Calculated properties

crystal, space group, case, theory, remark, net moment [μB per atom], experiment
BaV6O11, "P63/mmc, hexagonal", -, r2SCAN+U, -, 0.56, -
CuMnO2, "C2/m, monoclinic", -, DFT-PBE, in its own antiferromagnetic order, 0.00, -
TiOCl, "Pmmn, orthorhombic", -, SCAN, in its own antiferromagnetic order, 0.00, -
L12 Ni3Si, -, -, MS2, -, 0.07, -
Heusler Co2TiSn, Fm-3m, -, PBE+D3, -, 0.50, saturation moment per atom 0.482 μB (L2_1)
Rh2Si, "Pnma, orthorhombic", -, rVV10, -, 0.00, -
KOs2O6, "Fd-3m, cubic", -, DFT-HSE06, -, 0.03, -
spinel Co3O4, -, -, optB88-vdW, in its own antiferromagnetic order, 0.00, -
L21 Co2TiGa, -, -, r2SCAN0, in its own antiferromagnetic order, 0.00, saturation moment per atom 0.188 μB (L2_1)
rock-salt TmTe, Fm-3m, 4f electrons in the valence, RPBE, -, 0.55, -
GdAs, Fm-3m, -, HSEsol, in its own antiferromagnetic order, 0.00, -
USi2, "I41/amd, tetragonal", -, r2SCANh, in its own antiferromagnetic order, 0.00, -
BaDy2CuO5, Pnma, -, PBE0, in its own antiferromagnetic order; 4f moments left out, 0.00, -
MnV2O4, Fd-3m, -, DFT-r2SCAN, -, 0.43, "saturation moment per atom 0.293 μB (spinel, 4 K)"
Ca3Fe2Si3O12, "Ia-3d, cubic", -, DFT-HSE06, in its own antiferromagnetic order, 0.00, -
B2 TiNi, Pm-3m, -, DFT (LDA), -, 0.00, -
La5Si3, "I4/mcm, tetragonal", -, rVV10, -, 0.00, -
rock-salt TiN, Fm-3m, -, optB88-vdW, -, 0.00, -
LuCo3B2, P6/mmm, -, r2SCANh, -, 0.17, -
Heusler Co2TiAl, "Fm-3m, cubic", -, r2SCANh, in its own antiferromagnetic order, 0.00, saturation moment per atom 0.185 μB (L2_1 Heusler)
rock-salt SmS, Fm-3m, 4f electrons in the valence, DFT (LDA), -, 2.92, -
VMoO5, "P4/n, tetragonal", -, DFT-HSE06, in its own antiferromagnetic order, 0.00, -
La3Se4, I-43d, -, optB88-vdW, -, 0.00, -
Yb2Ti2O7, "Fd-3m, cubic", -, vdW-DF3-opt2, -, 0.18, -